## PtBi₂Se (space group #166), neutral Se vacancy, periodic cell with 28 atoms
v2-sregTM results
N(E) within ~0.4 eV of EF: 0.501 states/eV per atom

## Ti₆Ga₂O (space group #225)
HSE06 results
average electron effective mass: 0.32 m_0

## Cr₂Fe (space group #69)
PBEsol+DMFT results
largest local d moment surviving at long times in the paramagnet: 1.387 μ_B
maximum instantaneous local moment of a d shell: 2.162 μ_B
quasiparticle mass enhancement: 2.850

## IrGe₂ (space group #225)
r²SCAN results
cell volume per atom: 17.3 Å³ per atom

## Sc₅SbTe₄ (space group #87), neutral Te vacancy, 30-atom supercell, referenced to the pure elements
LDA results
remark: doubtful: it includes the strain energy of another functional's geometry
formation energy E_f: 3.73 eV

## Ca3Au8Sn3 (space group P-1), neutral Au-on-Sn antisite (8-fold site), 28-atom cell, from the pure elements
SevenNet-0 (machine-learned potential) results
formation energy E_f: 0.31 eV

## Sc₂InN₃(010) slab (space group #59), 9.1 Å slab
HSE06 results
theoretical bandgap: 2.15 eV

## Ti2PdN (space group P63/mmc)
PBEsol results
ΔHf: -1.26 eV per atom